r²SCAN run on TiTaP₃O₁₂ (R-3, no. 148) finished: cell volume per atom = 13.9 Å³ per atom
r²SCAN run on ScAsS (P4/nmm, no. 129) finished: cell volume per atom = 18.2 Å³ per atom
r2SCAN+rVV10 run on ordered Sn₀.₁₂₅Ge₀.₇₅Si₀.₁₂₅ (R3m, no. 160) finished: cell volume per atom = 23.7 Å³ per atom
HSE06 run on TiLiSiO₄ (Pnma, no. 62) finished: cell volume per atom = 10.2 Å³ per atom
r²SCAN run on TaAl₃N₄ (P6₃/mmc, no. 194) finished: cell volume per atom = 8.8 Å³ per atom
r2SCAN+rVV10 run on TcBi₃₀CaSe₄₀S₈ (P1, no. 1) finished: cell volume per atom = 29.5 Å³ per atom
r²SCAN run on AlTaMn₂ (Fm-3m, no. 225) finished: cell volume per atom = 14.5 Å³ per atom
PBE0 run on V₄RbO₁₀ (P-1, no. 2) finished: cell volume per atom = 13.9 Å³ per atom
r²SCAN run on Rh₆NiMg₄As₆ (P4₂/mmc, no. 131) finished: cell volume per atom = 15.4 Å³ per atom
r²SCAN run on Os₄Ti₅ (P-3m1, no. 164) finished: cell volume per atom = 14.8 Å³ per atom
r²SCAN run on AlZn₃AsSe₃ (C222₁, no. 20) finished: cell volume per atom = 23.1 Å³ per atom
r²SCAN run on Ir₄Pt₃PdNi₈O₃₂ (Pmmm, no. 47) finished: cell volume per atom = 10.2 Å³ per atom